| compound | case | functional | remark | adsorption energy, defined as E(adsorbate/surface) − E(surface) − E(free adsorbate) [eV] |
|---|---|---|---|---|
| BuOH adsorbed on amorphous SiO2 with 4.1 Si-CH3 per nm² | coverage 0.69 per nm², intact | RPBE-D3//r2SCAN+rVV10 | not checked against measurements; one small patch, and a learned potential made the glass | -0.61 |